When loss of the CH3C(CH)CHC(CH2)CH3 ligand from Ru(CH3C(CH)CHC(CH2)CH3)* to the Ru(10-15) surface, leaving Ru* is calculated with RPBE//rev-vdW-DF2 (remark: this method puts whole depositions too far uphill), the reaction energy relative to isolated adsorbed species, without coadsorbate interactions is 0.78 eV.
When the reaction C4H10O3P* + H2O → BuPO3H2 + OH* at a full inhibitor layer of butylphosphonic acid (bound by BuPO3H2 → PC4H10O3* + ½ H2; 5.9 per nm²) on bare Mo(110) surface (1.54 nm² supercell) is calculated with rev-vdW-DF2//r2SCAN+rVV10 (remark: r2SCAN+rVV10 missed its lab check on layers' densities and losses), the reaction energy with the products still adsorbed, referenced to the separated reactants is 0.59 eV, the energy of the separated products relative to the separated reactants is 0.45 eV, the E(separated products) − E(separated reactants), with the surface annealed is 0.15 eV and the energy required to desorb the gaseous product is -0.14 eV.